compound	case	method	remark	solute segregation energy, referenced to a substitutional site in bulk Cu (negative values favour segregation) [eV]
fcc Cu Σ3(112)[1-10] symmetrical tilt grain boundary with Zn solute	substituting for Cu 2.5 Å from the boundary plane, one solute atom per 0.63 nm²	r2SCAN	this method missed its lab check	-0.02